Task: estimate the PBE result for a neutral S-on-Se antisite defect (S(Se)) in S3SeTaW (P3m1) (simulation box of 24 atoms).
Answer: density of states within about 0.4 eV of the Fermi level 0.348 states/eV per atom

Q: What does PW91 give for the lithium iron silicide LiFe6Si4 (R-3m)?
A: The density of states within about 0.4 eV of the Fermi level is 0.730 states/eV per atom, the spin polarisation near the Fermi level is -59.45 % and the largest spin moment on one atom is 1.526 μB.

Q: What does LDA give for a Ge-for-Si substitution (Ge(Si)) in zirconium vanadium cobalt silicide ZrVCoSi2 (I-4m2) (25% Ge doping)?
A: The density of states within about 0.4 eV of the Fermi level is 0.976 states/eV per atom, the spin polarisation near the Fermi level is 11.74 %, the net spin moment of the cell is 3.109 μB and the largest spin moment on one atom is 0.808 μB.

Task: estimate the WC result for a neutral Si-on-Ge antisite defect (Si(Ge)) in GeSiTi2 (C2/m) (+2.4% biaxial strain in the (001) plane of the ordered structure, 36-atom supercell).
Answer: density of states within about 0.4 eV of the Fermi level 0.613 states/eV per atom

Task: estimate the optB88-vdW result for a Nb-for-Ti substitution (Nb(Ti)) in titanium molybdenum selenide TiMoSe4 (P-6m2) (25% Nb doping).
Answer: density of states within about 0.4 eV of the Fermi level 0.374 states/eV per atom

Q: What does GFN1-xTB (tight binding) give for the zirconium titanium selenide ZrTiSe4 (Cmmm) (remark: doubtful: it relaxed to a cell whose proportions differ from the given one's by over 8%)?
A: The density of states within about 0.4 eV of the Fermi level is 0.887 states/eV per atom.

Q: What does PBEsol give for the neutral Sb vacancy (V(Sb)) (site 1 of 5) in indium gallium antimonide In2Ga3Sb5 (Cm) (simulation box of 30 atoms) (remark: doubtful: it relaxed to a cell whose proportions differ from the given one's by over 8%)?
A: The density of states within about 0.4 eV of the Fermi level is 0.201 states/eV per atom.

Q: What does LAK give for neutral interstitial Nb (Nb(i)) in niobium selenide Nb5Se4 (I4/m) (simulation box of 27 atoms)?
A: The density of states within about 0.4 eV of the Fermi level is 0.490 states/eV per atom.

Q: What does PBE give for intermetallic BaHfAl4 (R3m) ((111) biaxial strain, ε_∥ = +1%)?
A: The density of states within about 0.4 eV of the Fermi level is 0.601 states/eV per atom.

Q: What does PBEsol give for the neutral Nb vacancy (V(Nb)) in a sheet of niobium sulfide NbS2 (simulation box of 36 atoms) (remark: doubtful)?
A: The density of states within about 0.4 eV of the Fermi level is 0.643 states/eV per atom.

Task: estimate the PW91 result for HfZrN2 (P-6m2) (under -1.2% of biaxial strain in the (0001) plane).
Answer: density of states within about 0.4 eV of the Fermi level 0.261 states/eV per atom

Q: What does PBE+D4 give for AsHMg2 (P4/mmm)?
A: The density of states within about 0.4 eV of the Fermi level is 0.070 states/eV per atom.

Task: estimate the PBEsol result for the neutral N vacancy (V(N)) in CNNb2 (Pmm2) (simulation box of 32 atoms).
Answer: density of states within about 0.4 eV of the Fermi level 0.496 states/eV per atom

Q: What does LDA give for the neutral N vacancy (V(N)) in CNTi2 (R-3m) (simulation box of 28 atoms)?
A: The density of states within about 0.4 eV of the Fermi level is 0.302 states/eV per atom.

Task: estimate the PBE+D3(BJ) result for a Bi-for-Pt substitution (Bi(Pt)) (next to 6 Se) in Pt3S2Se4 (P-3m1) (1 in every 12 substituted).
Answer: density of states within about 0.4 eV of the Fermi level 0.234 states/eV per atom

Q: What does PBE give for the indium gallium telluride In2GaTe3 (P-3m1)?
A: The density of states within about 0.4 eV of the Fermi level is 0.450 states/eV per atom.

Q: What does vdW-DF2 give for an As-for-Se substitution (As(Se)) (next to 3 Ta) in tantalum tin selenide TaSnSe4 (P-3m1) (25% As doping)?
A: The density of states within about 0.4 eV of the Fermi level is 0.288 states/eV per atom.

Task: estimate the LDA result for Ge2Pb2Se3Te3 (Cm).
Answer: density of states within about 0.4 eV of the Fermi level 0.521 states/eV per atom

Q: What does r²SCAN+rVV10 give for the neutral Te vacancy (V(Te)) (site 2 of 6) in Bi2Ge3Te6 (Cm) (simulation box of 33 atoms)?
A: The density of states within about 0.4 eV of the Fermi level is 0.321 states/eV per atom.

Q: What does PBEsol give for GeSi7 (R3)?
A: The density of states within about 0.4 eV of the Fermi level is 0.135 states/eV per atom.

Q: What does AM05 give for a C-for-N substitution (C(N)) (site 1 of 3) in hafnium zirconium titanium nitride HfZrTiN3 (Imm2) (6.67% C doping)?
A: The density of states within about 0.4 eV of the Fermi level is 0.367 states/eV per atom.

Task: estimate the r²SCAN+D3(BJ) result for the ruthenium iridium bromide RuIrBr6 (P-31m).
Answer: density of states within about 0.4 eV of the Fermi level 0.329 states/eV per atom

Q: What does LDA give for alpha-SiZr ((001) biaxial strain, ε_∥ = -1.6%)?
A: The density of states within about 0.4 eV of the Fermi level is 0.303 states/eV per atom.

Q: What does PBE+rVV10L give for Ga substituting for Ge in SnGeSe4 (P-3m1) (1 in 4) (remark: doubtful)?
A: The density of states within about 0.4 eV of the Fermi level is 0.315 states/eV per atom.

Q: What does PBE give for Mn2Al5 (P4/mbm)?
A: The density of states within about 0.4 eV of the Fermi level is 0.497 states/eV per atom, the spin polarisation near the Fermi level is -23.33 % and the largest spin moment on one atom is 1.988 μB.

Q: What does LDA (VWN) give for a Mn-for-Nb substitution (Mn(Nb)) in D022 Al3Nb (20% Mn doping)?
A: The density of states within about 0.4 eV of the Fermi level is 0.204 states/eV per atom, the spin polarisation near the Fermi level is 5.81 %, the net spin moment of the cell is 1.883 μB and the largest spin moment on one atom is 2.007 μB.

Q: What does LDA give for the vanadium bismuth antimonide V6Bi3Sb (R3m)?
A: The density of states within about 0.4 eV of the Fermi level is 0.908 states/eV per atom and the energy of mixing from V3Sb2 and V3Bi2 in the R-3m structure is 15.11 meV/atom.

Task: estimate the r²SCAN result for an In-for-Sb substitution (In(Sb)) in NaCl-type SbSn (1 in every 16 substituted).
Answer: density of states within about 0.4 eV of the Fermi level 0.435 states/eV per atom

Task: estimate the optB88-vdW result for the neutral Te vacancy (V(Te)) (site 4 of 4) in molybdenum rhenium telluride Mo3ReTe8 (Pmm2) (simulation box of 24 atoms).
Answer: density of states within about 0.4 eV of the Fermi level 0.395 states/eV per atom

Task: estimate the PBEsol result for C substituting for N (next to 1 Nb and 3 Ti) in NbTiN2 (P3m1) (5.56% C).
Answer: density of states within about 0.4 eV of the Fermi level 0.533 states/eV per atom

Task: estimate the PBE result for Sb substituting for Ge (next to 4 Ge) in SnGe (P3m1) (1 in 12).
Answer: density of states within about 0.4 eV of the Fermi level 0.188 states/eV per atom

Task: estimate the PBEsol result for the tantalum niobium molybdenum arsenide TaNb2MoAs8 (Cm).
Answer: density of states within about 0.4 eV of the Fermi level 0.289 states/eV per atom